{"formula": "In2Ga3P5", "sg": "I-4m2", "case": "neutral Ga vacancy (site 2 of 2), 30-atom cell, from the pure elements", "xc": "DFT (r2SCAN)", "ΔEf [eV]": 4.81}
{"formula": "Hf2ZrNb2S10", "sg": "P3m1", "case": "neutral S vacancy (site 9 of 10), 45-atom cell, from the pure elements", "xc": "rVV10", "ΔEf [eV]": 1.97}
{"formula": "SnGeSi₆", "sg": "P3m1", "case": "neutral point defect V_Ge, 32-atom simulation cell, with respect to the elemental phases", "xc": "DFT (PBEsol)", "ΔEf [eV]": 3.10}
{"formula": "KSb2Se4", "sg": "P-1", "case": "neutral Sb vacancy (3-fold site), 28-atom cell, from the pure elements", "xc": "hybrid DFT (HSE06)", "remark": "doubtful: it includes the strain energy of another functional's geometry", "ΔEf [eV]": 2.11}
{"formula": "Bi₄Sb₂SeTe₈", "sg": "P3m1", "case": "neutral point defect Sbᵢ, 45-atom simulation cell, with respect to the elemental phases", "xc": "MACE-MPA-0 (machine-learned potential)", "remark": "doubtful: it includes the strain energy of another functional's geometry", "ΔEf [eV]": 1.35}
{"formula": "titanium aluminum antimonide (Ti₅AlSb₂)", "sg": "C2/c", "case": "neutral point defect V_Al, 32-atom simulation cell, with respect to the elemental phases", "xc": "DFT (PBEsol)", "ΔEf [eV]": 3.19}
{"formula": "Cd₃ZnSeTe₃", "sg": "Pm", "case": "neutral point defect Se_Te (next to 3 Cd and 1 Zn), 32-atom simulation cell, with respect to the elemental phases", "xc": "MACE-MPA-0 (machine-learned potential)", "ΔEf [eV]": -0.24}
{"formula": "Ga₂Al₂NP₃", "sg": "R3m", "case": "neutral point defect V_N, 32-atom simulation cell, with respect to the elemental phases", "xc": "r2SCAN+D4", "ΔEf [eV]": 2.81}
{"formula": "hafnium tin platinum selenide (HfSnPt₂Se₈)", "sg": "C2/m", "case": "neutral point defect Hf_Pt, 24-atom simulation cell, with respect to the elemental phases", "xc": "DFT-LDA", "remark": "doubtful: it includes the strain energy of another functional's geometry", "ΔEf [eV]": -1.82}
{"formula": "indium gallium aluminum nitride (InGa₄AlN₆)", "sg": "R3", "case": "neutral point defect In_Ga (site 1 of 2), 24-atom simulation cell, with respect to the elemental phases", "xc": "SCAN", "remark": "doubtful: it includes the strain energy of another functional's geometry", "ΔEf [eV]": 1.33}
{"formula": "Nb2WMoSe8", "sg": "P-6m2", "case": "neutral W-on-Se antisite (site 3 of 4), 36-atom cell, from the pure elements", "xc": "r2SCAN+D3(BJ)", "ΔEf [eV]": 4.92}
{"formula": "In5GaP6", "sg": "C222", "case": "neutral P vacancy (next to 1 Ga and 3 In), 24-atom cell, from the pure elements", "xc": "DFT (PBEsol)", "ΔEf [eV]": 2.44}
{"formula": "beryllium cadmium mercury selenide (BeCdHg₆Se₈)", "sg": "P4̄2m", "case": "neutral point defect V_Se (next to 1 Cd and 3 Hg), 32-atom simulation cell, with respect to the elemental phases", "xc": "hybrid DFT (HSE06)", "remark": "doubtful: it includes the strain energy of another functional's geometry", "ΔEf [eV]": 1.85}
{"formula": "Zn₄Se₃Te", "sg": "Amm2", "case": "neutral point defect V_Zn (next to 2 Se and 2 Te), 32-atom simulation cell, with respect to the elemental phases", "xc": "DFT (r2SCAN)", "ΔEf [eV]": 2.86}
{"formula": "Ni6AuZn5", "sg": "P2/m", "case": "neutral Zn vacancy (next to 2 Au, 8 Ni and 2 Zn), 24-atom cell, from the pure elements", "xc": "rMS-RPBEl", "remark": "doubtful: it includes the strain energy of another functional's geometry", "ΔEf [eV]": 2.25}
{"formula": "HfIr3B4", "sg": "P63/m", "case": "neutral B-on-Ir antisite, 32-atom cell, from the pure elements", "xc": "rev-vdW-DF2", "remark": "doubtful: it includes the strain energy of another functional's geometry", "ΔEf [eV]": 2.60}
{"formula": "HfSeTe", "case": "neutral point defect V_Hf (next to 4 Se and 2 Te) in a sheet, 27-atom simulation cell, with respect to the elemental phases", "xc": "hybrid DFT (HSE06)", "remark": "doubtful: it includes the strain energy of another functional's geometry", "ΔEf [eV]": 5.48}
{"formula": "V₂Mo intermetallic", "sg": "Fd3̄m", "case": "neutral vanadium-on-Mo antisite, 24-atom simulation cell, Mo-rich chemical potentials", "xc": "DFT-LDA", "remark": "doubtful: it includes the strain energy of another functional's geometry", "ΔEf [eV]": 0.13}
{"formula": "Ta4NbMo3", "sg": "Pmmm", "case": "neutral Nb vacancy, 32-atom cell, from the pure elements", "xc": "DFT (PBEsol)", "ΔEf [eV]": 3.15}
{"formula": "magnesium cadmium zinc telluride (MgCdZn₂Te₄)", "sg": "R3m", "case": "neutral point defect Cd_Zn (site 1 of 2), 32-atom simulation cell, with respect to the elemental phases", "xc": "hybrid DFT (HSE06)", "remark": "doubtful: it includes the strain energy of another functional's geometry", "ΔEf [eV]": 0.05}
{"formula": "Ca₃Sb₂S₄Te₂", "sg": "C2/m", "case": "neutral point defect V_Ca (site 1 of 2), 33-atom simulation cell, with respect to the elemental phases", "xc": "rVV10", "ΔEf [eV]": 6.42}
{"formula": "yttrium gold antimonide (Y₅Au₂Sb)", "sg": "I4/mcm", "case": "neutral point defect Yᵢ, 32-atom simulation cell, with respect to the elemental phases", "xc": "SCAN+rVV10", "remark": "doubtful: it includes the strain energy of another functional's geometry", "ΔEf [eV]": 3.13}
{"formula": "BaSrCoWO₆", "sg": "F4̄3m", "case": "neutral point defect V_Ba, 40-atom simulation cell, with respect to the elemental phases", "xc": "DFT-LDA", "remark": "not the ground state; doubtful: it includes the strain energy of another functional's geometry", "ΔEf [eV]": 7.29}
{"formula": "gallium aluminum nitride (Ga₄Al₃N₇)", "sg": "Cm", "case": "neutral point defect Al_Ga (site 4 of 4), 28-atom simulation cell, with respect to the elemental phases", "xc": "r2SCAN+D3(BJ)", "ΔEf [eV]": -1.91}